Calculations on the ligand transfer O* + Hacnac → O-H* + acnac* (acnac = 4-iminopent-2-en-2-olate), which hands acnac to a top Si atom (originally bonded to 4 O) on amorphous SiO2 presenting 1.4 free OH per nm² (1.45 nm² cell) with rev-vdW-DF2//r2SCAN+rVV10 (remark: not checked against measurements; a higher saddle may lie on the way; another Si also takes a fifth neighbour, which the equation doesn't show; one patch of a glass that a learned potential made; the barrier may be largely the molecule's release from another site; the site is in a strained three-membered ring; the surface is metastable, as it has a lower form) yield an activation barrier (from the adsorbed state) of 1.98 eV, a transition-state energy (relative to the separated reactants) of -0.12 eV and a reverse barrier of 0.77 eV.